Relaxed structures from a DFT study of these cases, among others:
- the reaction AlI* + F* + HI(g) → AlI2* + HF(g) at a top Al atom (originally bonded to 5 F) on α-AlF3(11-20)
- the reaction AlI2* + F* → Al vacancy + AlFI2(g) at a top Al atom (originally bonded to 5 F) on α-AlF3(11-20)
- the reaction Al* + 3 F* → Al vacancy + AlF3(g) at a top Al atom (originally bonded to 5 F) on α-AlF3(11-20)
- the reaction Al* + 3 F* + 2 HI(g) → Al vacancy + AlFI2(g) + 2 HF(g) at a top Al atom (originally bonded to 5 F) on α-AlF3(11-20)
- the vacancy left by removing a top Al atom (originally bonded to 5 F) and 3 F on α-AlF3(11-20)
- the etch reaction AlF3(s) + 2 HI(g) → AlFI2(g) + 2 HF(g) of bulk AlF3 (R-3c)
- gaseous AlFI2
- the reaction AlI* + F* + SiI4(g) → AlI2* + SiFI3(g) at a top Al atom (originally bonded to 5 F) on α-AlF3(11-20)

They can include metastable forms and reference structures, such as a clean host or a free molecule. Learned potentials proposed many of the starting structures, and made any amorphous part.

A slab (Al32F94I2), relaxed in r2SCAN+rVV10 with the first 20 atoms held:
128
Lattice="11.8504 0 0 4.3882 11.694 0 0 0 30" pbc="T T F"
F 0.965 1.328 6.005
F 8.915 1.521 6.021
F 5.028 4.251 6.005
F 12.96 4.435 6.013
F 9.062 7.156 6.022
F 5.164 7.356 6.008
F 13.143 10.1 6.006
F 9.213 10.267 6
F 6.961 2.878 6.901
F 11.018 5.801 6.902
F 15.077 8.724 6.902
F 7.287 11.648 6.902
Al 1.901 1.391 7.354
Al 7.961 1.445 7.357
Al 5.964 4.315 7.354
Al 12.016 4.366 7.356
Al 10.017 7.234 7.358
Al 4.225 7.288 7.354
Al 8.283 10.21 7.353
Al 14.081 10.161 7.354
F 12.883 2.878 7.973
F 5.095 5.801 7.972
F 9.154 8.725 7.973
F 13.211 11.648 7.974
F 6.496 0.764 8.133
F 3.366 2.07 8.128
F 10.557 3.694 8.145
F 7.428 4.994 8.134
F 2.763 6.609 8.128
F 11.482 7.915 8.13
F 6.821 9.534 8.14
F 15.541 10.839 8.131
F 1.307 0.5 8.756
F 8.549 2.333 8.765
F 5.38 3.421 8.754
F 12.606 5.256 8.754
F 9.442 6.35 8.765
F 4.807 8.178 8.757
F 13.489 9.271 8.755
F 8.871 11.103 8.753
F 10.853 1.419 9.239
F 3.073 4.341 9.234
F 7.123 7.263 9.238
F 11.174 10.183 9.237
Al 3.955 2.851 9.662
Al 9.976 2.912 9.677
Al 8.018 5.782 9.668
Al 14.029 5.829 9.663
Al 6.224 8.744 9.673
Al 12.067 8.695 9.664
Al 16.118 11.617 9.666
Al 10.293 11.674 9.664
F 4.929 1.415 10.119
F 8.991 4.344 10.128
F 13.048 7.263 10.12
F 5.252 10.185 10.122
F 7.301 0.612 10.588
F 2.556 2.215 10.576
F 11.369 3.532 10.615
F 6.605 5.177 10.573
F 3.569 6.458 10.587
F 10.676 8.061 10.591
F 7.64 9.342 10.584
F 14.715 10.994 10.587
F 0.498 0.762 11.148
F 4.598 3.679 11.147
F 13.413 4.975 11.133
F 12.675 9.549 11.142
F 9.356 2.074 11.161
F 8.652 6.611 11.16
F 5.582 7.918 11.157
F 9.654 10.843 11.15
F 7.002 2.925 11.568
F 15.042 8.726 11.627
F 7.25 11.599 11.563
F 11.041 5.794 11.651
Al 1.921 1.355 12.042
Al 5.997 4.337 12.049
Al 7.934 1.473 12.054
Al 12.043 4.367 12.097
Al 10.059 7.23 12.083
Al 4.171 7.291 12.087
Al 8.254 10.193 12.054
Al 14.064 10.161 12.076
F 12.916 2.851 12.491
F 5.085 5.804 12.484
F 9.176 8.731 12.497
F 13.2 11.678 12.492
F 3.398 1.834 12.948
F 6.462 1.003 12.971
F 7.398 4.91 12.992
F 2.738 6.721 13
F 11.491 7.803 13.009
F 6.857 9.621 13.002
F 15.477 10.731 13.002
F 10.654 3.802 13.067
F 3.128 4.206 13.435
F 11.199 10.351 13.501
F 1.33 0.574 13.573
F 8.529 2.239 13.595
F 5.459 3.488 13.577
F 12.709 5.153 13.589
F 9.456 6.466 13.609
F 4.773 8.097 13.59
F 13.425 9.384 13.596
F 8.816 11.026 13.581
F 10.879 1.433 13.802
F 7.108 7.261 13.781
Al 5.893 0.008 14.306
Al 3.97 2.837 14.275
Al 11.837 8.898 14.345
Al 9.971 2.897 14.416
Al 2.455 5.607 14.375
Al 8 5.798 14.396
Al 6.229 8.733 14.396
Al 16.105 11.616 14.384
F 8.994 4.353 14.822
F 5.259 10.196 14.832
F 4.894 1.424 14.892
F 3.938 5.802 15.141
F 10.459 8.902 15.291
F 11.253 11.651 15.637
F 15.185 11.545 15.747
F 7.158 5.759 15.806
F 7.085 8.766 15.797
F 10.713 2.848 15.882
I 13.07 7.28 16.054
I 2.347 3.099 16.201

A slab (Al32F94I2), relaxed in r2SCAN+rVV10 with the first 20 atoms held:
128
Lattice="11.8504 0 0 4.3882 11.694 0 0 0 30" pbc="T T F"
F 0.965 1.328 6.005
F 8.915 1.521 6.021
F 5.028 4.251 6.005
F 12.96 4.435 6.013
F 9.062 7.156 6.022
F 5.164 7.356 6.008
F 13.143 10.1 6.006
F 9.213 10.267 6
F 6.961 2.878 6.901
F 11.018 5.801 6.902
F 15.077 8.724 6.902
F 7.287 11.648 6.902
Al 1.901 1.391 7.354
Al 7.961 1.445 7.357
Al 5.964 4.315 7.354
Al 12.016 4.366 7.356
Al 10.017 7.234 7.358
Al 4.225 7.288 7.354
Al 8.283 10.21 7.353
Al 14.081 10.161 7.354
F 12.881 2.878 7.975
F 5.093 5.8 7.972
F 9.154 8.724 7.972
F 13.211 11.648 7.973
F 6.498 0.762 8.136
F 3.363 2.069 8.125
F 10.554 3.687 8.145
F 7.432 5.002 8.125
F 11.48 7.916 8.137
F 6.824 9.537 8.146
F 15.538 10.833 8.141
F 2.768 6.621 8.152
F 1.304 0.497 8.75
F 5.375 3.413 8.738
F 12.602 5.266 8.747
F 8.535 2.33 8.77
F 9.452 6.351 8.77
F 4.814 8.174 8.759
F 13.488 9.274 8.758
F 8.872 11.098 8.759
F 10.84 1.409 9.247
F 3.062 4.345 9.227
F 7.129 7.27 9.239
F 11.175 10.184 9.242
Al 3.95 2.854 9.654
Al 9.959 2.903 9.677
Al 8.026 5.789 9.664
Al 14.02 5.827 9.674
Al 6.231 8.747 9.68
Al 12.068 8.698 9.669
Al 16.123 11.615 9.673
Al 10.292 11.676 9.666
F 4.928 1.416 10.115
F 8.981 4.343 10.128
F 13.046 7.268 10.127
F 5.257 10.182 10.127
F 6.609 5.177 10.547
F 7.298 0.594 10.605
F 2.559 2.234 10.583
F 11.336 3.534 10.611
F 3.549 6.439 10.638
F 10.679 8.073 10.605
F 7.649 9.345 10.598
F 14.729 10.97 10.605
F 0.518 0.758 11.136
F 4.611 3.705 11.098
F 13.364 4.977 11.122
F 9.346 2.058 11.167
F 8.648 6.634 11.159
F 5.576 7.921 11.165
F 12.678 9.547 11.156
F 9.676 10.849 11.166
F 6.997 2.892 11.544
F 7.281 11.623 11.546
F 11.005 5.792 11.655
F 15.023 8.682 11.696
Al 6.014 4.322 12.01
Al 1.938 1.368 12.054
Al 7.923 1.454 12.068
Al 11.999 4.354 12.089
Al 10.056 7.247 12.094
Al 4.195 7.27 12.118
Al 8.268 10.223 12.062
Al 14.069 10.153 12.093
F 12.847 2.826 12.466
F 5.136 5.801 12.492
F 9.196 8.764 12.524
F 13.187 11.658 12.513
F 7.433 4.895 12.939
F 6.478 0.975 13.042
F 3.385 1.845 12.989
F 11.503 7.815 13.027
F 6.861 9.654 12.991
F 15.477 10.725 13.017
F 10.632 3.792 13.105
F 2.866 6.639 13.146
F 2.992 4.157 13.164
F 1.318 0.52 13.527
F 5.44 3.477 13.477
F 8.511 2.242 13.596
F 12.646 5.19 13.561
F 9.459 6.478 13.612
F 4.814 8.079 13.628
F 13.427 9.377 13.619
F 8.803 11.075 13.606
F 7.146 7.291 13.737
F 11.177 10.353 13.79
F 10.889 1.446 13.86
Al 3.913 3.019 14.281
Al 2.418 5.381 14.349
Al 5.804 0.109 14.42
Al 7.981 5.796 14.354
Al 6.274 8.759 14.387
Al 11.9 8.841 14.402
Al 16.113 11.613 14.4
Al 9.924 2.887 14.452
F 8.988 4.39 14.832
F 4.841 1.598 14.929
F 5.288 10.194 14.856
F 3.978 4.835 15.087
F 10.674 8.578 15.483
F 6.994 5.712 15.67
F 15.144 11.452 15.723
F 7.175 8.778 15.763
I 1.844 2.872 15.905
F 10.932 11.678 15.881
F 10.396 2.696 16.012
I 13.463 7.2 16.053

A slab (Al32F94I2), relaxed in r2SCAN+rVV10 with the first 20 atoms held:
128
Lattice="11.8504 0 0 4.3882 11.694 0 0 0 30" pbc="T T F"
F 0.965 1.328 6.005
F 8.915 1.521 6.021
F 5.028 4.251 6.005
F 12.96 4.435 6.013
F 9.062 7.156 6.022
F 5.164 7.356 6.008
F 13.143 10.1 6.006
F 9.213 10.267 6
F 6.961 2.878 6.901
F 11.018 5.801 6.902
F 15.077 8.724 6.902
F 7.287 11.648 6.902
Al 1.901 1.391 7.354
Al 7.961 1.445 7.357
Al 5.964 4.315 7.354
Al 12.016 4.366 7.356
Al 10.017 7.234 7.358
Al 4.225 7.288 7.354
Al 8.283 10.21 7.353
Al 14.081 10.161 7.354
F 12.88 2.877 7.975
F 5.092 5.802 7.971
F 9.156 8.726 7.973
F 13.211 11.647 7.974
F 6.495 0.766 8.13
F 3.367 2.079 8.114
F 10.551 3.686 8.127
F 2.765 6.621 8.147
F 11.482 7.918 8.127
F 6.822 9.527 8.142
F 15.54 10.832 8.141
F 7.421 4.987 8.15
F 5.377 3.422 8.746
F 1.309 0.494 8.751
F 8.543 2.332 8.764
F 12.603 5.258 8.758
F 9.434 6.351 8.765
F 4.805 8.172 8.764
F 13.491 9.269 8.754
F 8.872 11.104 8.752
F 10.847 1.407 9.232
F 3.066 4.353 9.229
F 7.115 7.254 9.248
F 11.179 10.193 9.236
Al 3.95 2.858 9.653
Al 9.976 2.904 9.663
Al 8.015 5.774 9.679
Al 14.024 5.834 9.671
Al 6.224 8.739 9.676
Al 12.067 8.702 9.66
Al 16.127 11.616 9.673
Al 10.292 11.683 9.664
F 4.924 1.421 10.114
F 9 4.341 10.125
F 13.041 7.267 10.124
F 5.257 10.179 10.126
F 2.541 2.224 10.545
F 7.297 0.622 10.59
F 11.385 3.531 10.568
F 6.617 5.184 10.621
F 3.547 6.459 10.637
F 10.67 8.073 10.58
F 7.644 9.329 10.584
F 14.734 10.975 10.603
F 0.513 0.768 11.141
F 4.591 3.707 11.114
F 12.684 9.547 11.143
F 9.658 10.843 11.145
F 9.363 2.068 11.151
F 13.415 4.989 11.153
F 8.653 6.607 11.164
F 5.577 7.916 11.172
F 7.252 11.591 11.537
F 7.021 2.937 11.573
F 11.051 5.801 11.614
F 15.025 8.7 11.692
Al 1.952 1.368 12.037
Al 8.257 10.197 12.047
Al 7.94 1.48 12.055
Al 5.976 4.31 12.076
Al 12.023 4.351 12.058
Al 10.065 7.231 12.065
Al 4.188 7.288 12.117
Al 14.063 10.167 12.092
F 12.904 2.854 12.475
F 5.07 5.792 12.524
F 9.177 8.727 12.493
F 13.198 11.679 12.488
F 3.449 1.862 12.867
F 6.474 1.017 12.979
F 10.604 3.794 12.971
F 11.501 7.804 12.988
F 6.869 9.607 13.003
F 15.471 10.717 13.031
F 7.342 4.893 13.086
F 2.799 6.713 13.145
F 11.15 10.36 13.446
F 1.352 0.555 13.533
F 5.371 3.421 13.508
F 3.023 4.215 13.494
F 8.552 2.227 13.6
F 12.618 5.146 13.607
F 9.485 6.439 13.586
F 4.808 8.072 13.633
F 13.392 9.408 13.614
F 8.794 11.043 13.572
F 10.887 1.422 13.752
F 7.136 7.256 13.838
Al 5.866 0.032 14.299
Al 3.877 2.795 14.346
Al 11.782 8.94 14.307
Al 10.023 2.899 14.37
Al 2.32 5.57 14.401
Al 8.059 5.797 14.429
Al 6.262 8.752 14.418
Al 16.144 11.641 14.378
F 9.02 4.317 14.821
F 5.272 10.201 14.83
F 4.917 1.425 14.928
F 2.509 2.398 15.222
F 10.393 8.866 15.232
F 11.243 11.543 15.612
F 10.951 2.969 15.728
F 15.243 11.615 15.757
F 7.418 5.872 15.94
F 7.059 8.777 15.851
I 13.017 7.315 16.044
I 4.177 5.008 16.161

A slab (Al32F94I2), relaxed in r2SCAN+rVV10 with the first 20 atoms held:
128
Lattice="11.8504 0 0 4.3882 11.694 0 0 0 30" pbc="T T F"
F 0.965 1.328 6.005
F 8.915 1.521 6.021
F 5.028 4.251 6.005
F 12.96 4.435 6.013
F 9.062 7.156 6.022
F 5.164 7.356 6.008
F 13.143 10.1 6.006
F 9.213 10.267 6
F 6.961 2.878 6.901
F 11.018 5.801 6.902
F 15.077 8.724 6.902
F 7.287 11.648 6.902
Al 1.901 1.391 7.354
Al 7.961 1.445 7.357
Al 5.964 4.315 7.354
Al 12.016 4.366 7.356
Al 10.017 7.234 7.358
Al 4.225 7.288 7.354
Al 8.283 10.21 7.353
Al 14.081 10.161 7.354
F 12.881 2.876 7.973
F 5.094 5.802 7.97
F 9.157 8.726 7.973
F 13.214 11.647 7.976
F 6.492 0.76 8.11
F 3.362 2.077 8.13
F 10.557 3.695 8.142
F 11.48 7.905 8.142
F 6.821 9.525 8.136
F 15.546 10.841 8.13
F 7.419 4.985 8.156
F 2.769 6.614 8.152
F 13.495 9.259 8.747
F 8.874 11.114 8.735
F 1.32 0.5 8.759
F 8.551 2.339 8.755
F 5.376 3.431 8.759
F 12.608 5.25 8.763
F 9.429 6.352 8.767
F 4.803 8.173 8.764
F 10.861 1.42 9.24
F 7.115 7.254 9.247
F 11.186 10.182 9.224
F 3.071 4.346 9.25
Al 10.298 11.677 9.647
Al 3.956 2.852 9.668
Al 9.974 2.91 9.674
Al 8.009 5.775 9.684
Al 14.025 5.828 9.679
Al 6.223 8.738 9.674
Al 12.073 8.698 9.664
Al 16.135 11.622 9.665
F 4.934 1.419 10.111
F 8.994 4.347 10.13
F 13.041 7.257 10.127
F 5.26 10.182 10.124
F 7.316 0.618 10.543
F 2.554 2.226 10.584
F 11.374 3.547 10.602
F 6.605 5.196 10.632
F 3.547 6.453 10.643
F 10.685 8.08 10.616
F 7.637 9.335 10.574
F 14.747 10.975 10.579
F 9.348 2.079 11.143
F 12.722 9.537 11.127
F 9.636 10.822 11.089
F 0.507 0.771 11.153
F 4.582 3.685 11.158
F 13.416 4.985 11.17
F 8.659 6.6 11.171
F 5.579 7.902 11.166
F 7.242 11.607 11.544
F 7.008 2.948 11.558
F 11.069 5.827 11.678
F 15.037 8.703 11.683
Al 7.912 1.469 12.04
Al 8.255 10.209 12.034
Al 1.935 1.363 12.056
Al 5.976 4.308 12.089
Al 12.028 4.359 12.094
Al 10.05 7.241 12.089
Al 4.187 7.286 12.12
Al 14.089 10.185 12.07
F 8.849 0.006 12.448
F 12.917 2.862 12.504
F 5.047 5.774 12.539
F 9.131 8.714 12.504
F 6.409 0.99 12.859
F 3.42 1.831 12.95
F 10.616 3.801 13.017
F 6.844 9.625 12.969
F 15.503 10.726 13.014
F 7.334 4.897 13.094
F 2.78 6.709 13.137
F 11.416 7.854 13.09
F 11.216 10.335 13.104
F 8.851 11.036 13.512
F 1.34 0.587 13.587
F 8.521 2.255 13.554
F 5.407 3.422 13.585
F 12.66 5.141 13.636
F 9.454 6.451 13.616
F 4.802 8.099 13.612
F 13.442 9.439 13.613
F 3.059 4.155 13.727
F 10.849 1.404 13.769
F 7.079 7.229 13.845
Al 10.414 11.581 14.245
Al 11.805 9.126 14.257
Al 4.002 2.665 14.385
Al 9.974 2.877 14.377
Al 2.339 5.616 14.449
Al 8.035 5.792 14.449
Al 6.273 8.77 14.394
Al 16.125 11.63 14.395
F 8.968 4.299 14.835
F 5.259 10.186 14.848
F 5.066 1.283 14.927
F 7.473 0.139 15.07
F 10.472 9.807 15.194
F 2.893 2.461 15.592
F 10.905 2.961 15.735
F 7.261 8.912 15.703
F 15.268 11.619 15.798
F 7.499 5.961 15.993
I 12.641 7.387 16.021
I 4.173 5.606 16.214
